DFT results

When the reaction SiH* → H* + Si* on Si-terminated ZrSi2(021) (axes c < a < b) is calculated with rev-vdW-DF2, the Si-H bond length in the transition state (breaking bond) is 2.09 Å, the imaginary frequency of the transition state (magnitude, rigid slab) is 738 cm^-1, the Bader charge on the adsorbate in the transition state (net) is -0.29 e and the E_ZPE(TS) − E_ZPE(IS) is -0.08 eV.

We ran rev-vdW-DF2 on SiHI(ads) → SiI(ads) + H(ads) on C54-TiSi2(131) (Si/Ti termination, a < b < c) and found that its Si-H bond length in the transition state (breaking bond) is 2.06 Å, its imaginary frequency of the transition state (magnitude, rigid slab) is 648 cm^-1, its Bader charge on the adsorbate in the transition state (net) is -0.77 e and its E_ZPE(TS) − E_ZPE(IS) is -0.06 eV.

We ran rev-vdW-DF2 on *Si2H6 + *F → *SiH3SiH2 + *HF on MoSi2(10-11) (hexagonal, Si-terminated) and found that its Si-H bond length in the transition state (breaking bond) is 1.95 Å, its hydrogen-fluorine distance in the activated complex (bond being formed) is 1.17 Å, its imaginary frequency of the transition state (magnitude, rigid slab) is 714 cm^-1, its Bader charge on the adsorbate in the transition state (net) is -0.34 e and its E_ZPE(TS) − E_ZPE(IS) is -0.09 eV.

When cyclo[CH(SiH3)CHCHCHCH]_ads → cyclo[CH(SiH2)CHCHCHCH]_ads + H_ads at the Co/Si-terminated CoSi(100) surface is calculated with rev-vdW-DF2 (remark: the barrier may be too low, as DFT didn't follow the whole path; it probably has a faster way to split), the Si-H bond length in the transition state (breaking bond) is 2.35 Å, the imaginary frequency of the transition state (magnitude, rigid slab) is 396 cm^-1, the Bader charge on the adsorbate in the transition state (net) is -0.25 e and the E_ZPE(TS) − E_ZPE(IS) is -0.06 eV.

We ran rev-vdW-DF2 on the reaction SiH4* → SiH3* + H* on W(110) (remark: it probably has a faster way to split) and found that its Si-H bond length in the transition state (breaking bond) is 1.94 Å, its imaginary frequency of the transition state (magnitude, rigid slab) is 373 cm^-1, its Bader charge on the adsorbate in the transition state (net) is -0.69 e and its E_ZPE(TS) − E_ZPE(IS) is -0.03 eV.

When SiH4* → SiH3* + H* on Mo(110) precovered with 10.7 O/nm² (1.12 nm² cell) is calculated with rev-vdW-DF2 (remark: the layer has a lower arrangement that the search missed), the Si-H bond length in the transition state (breaking bond) is 1.98 Å, the imaginary frequency of the transition state (magnitude, rigid slab) is 145 cm^-1, the Bader charge on the adsorbate in the transition state (net) is -0.14 e and the E_ZPE(TS) − E_ZPE(IS) is -0.04 eV.

We ran rev-vdW-DF2 on the decomposition SiH3N(CH3)2* → SiH2N(CH3)2* + H* over MnP-structured RhSi (011), Si termination, axes b < a < c (remark: it probably has a faster way to split) and found that its Si-H bond length in the transition state (breaking bond) is 2.11 Å, its imaginary frequency of the transition state (magnitude, rigid slab) is 347 cm^-1, its Bader charge on the adsorbate in the transition state (net) is 0.03 e and its E_ZPE(TS) − E_ZPE(IS) is -0.05 eV.

We ran rev-vdW-DF2 on the reaction SiH2Cl* → SiHCl* + H* on Si-terminated PtSi(011) (axes b < a < c) and found that its Si-H bond length in the transition state (breaking bond) is 2.02 Å, its imaginary frequency of the transition state (magnitude, rigid slab) is 29 cm^-1, its Bader charge on the adsorbate in the transition state (net) is -0.10 e and its E_ZPE(TS) − E_ZPE(IS) is -0.05 eV.